DFT results

When tetragonal AgBa5(110) surface (P4/mmm, tetragonal) (5.9 Å thin film) is calculated with HSE, the work function Φ is 2.30 eV.
When the (001) surface of CaLaSe2 (I41/amd) (11.9 Å film) is calculated with GGA-PBEsol (remark: doubtful), the work function Φ is 2.42 eV.
When cubic IrGe2(110) surface (Fm-3m, cubic) (8.4 Å thin film) is calculated with DFT-LDA, the work function Φ is 4.66 eV.
When hexagonal Sn3Ru2Ti3(10-10) surface (P-62m, hexagonal) (18.8 Å thin film) is calculated with r²SCAN, the work function Φ is 4.22 eV.
We ran r2SCAN+SOC on a two-dimensional (2D) nanosheet of trigonal ordered ZrSe0.5Te1.5 (P-3m1, trigonal) (number of layers: 2) (remark: doubtful) and found that its work function Φ is 4.97 eV.
We ran r²SCAN on tetragonal AlCu3Ni4(100) surface (I4/mmm, tetragonal) (7.2 Å thin film) and found that its work function Φ is 4.78 eV.
When orthorhombic CoTiAs(010) surface (Pnma, orthorhombic) (3.7 Å thin film) is calculated with DFT-LDA, the work function Φ is 4.44 eV.
When hexagonal Zn3Co2Hf3(10-10) surface (P-62m, hexagonal) (17.4 Å thin film) is calculated with vdW-DF3-opt1, the work function Φ is 4.14 eV.
When tetragonal LaCaBa(100) surface (P4/nmm, tetragonal) (9.8 Å thin film) is calculated with GGA-PBEsol, the work function Φ is 2.62 eV.
When orthorhombic Sn5Ag(100) surface (Cmmm, orthorhombic) (5.0 Å thin film) is calculated with GGA-PBEsol, the work function Φ is 4.43 eV.
We ran HISS on tetragonal NiIr3(110) surface (P4/mmm, tetragonal) (5.7 Å thin film) and found that its work function Φ is 5.37 eV.
When trigonal MoVP2(10-10) surface (P-3m1, trigonal) (10.9 Å thin film) is calculated with HSE, the work function Φ is 4.93 eV.
We ran optB86b-vdW on tetragonal Bi2AuY(101) surface (P4/nmm, tetragonal) (8.3 Å thin film) and found that its work function Φ is 4.29 eV.
We ran HSE on a (110)-oriented film of ordered Sr1.5Ca0.5Zn (about 8 Å thick, with barium in place of the outermost calcium) and found that its work function Φ is 2.65 eV.
When the (110) surface of V3S4 (C2/m) (15.3 Å film) is calculated with SCAN+rVV10 (remark: not the ground state; doubtful), the work function Φ is 5.03 eV.
When orthorhombic Rh3W(001) surface (Pmmn, orthorhombic) (14.2 Å thin film) is calculated with HSEsol, the work function Φ is 5.11 eV.